1. Y3Sc7 (space group C2/m): PET-MAD-S 1.6 (machine-learned potential) lowest optical phonon at the zone centre (negative if imaginary) 77.80 cm⁻¹
2. beryllium monoxide(0001) slab (space group No. 176), 6.9 Å thick film: r2SCAN electron affinity 1.21 eV [expt.: BeO (P63mc): electron affinity = 1.5 eV]
3. HfTa2TiSe8, Br atom occupying a Se lattice site (Br_Se) (site 1 of 8) in a sheet, 1/32 substitution: PBEsol work function 5.08 eV
4. SiN2 (space group Pa-3), Ag substituting for Si, 1 in 16: DD-r²SCANH net spin moment of the cell 1 μB, largest spin moment on one atom 0.347 μB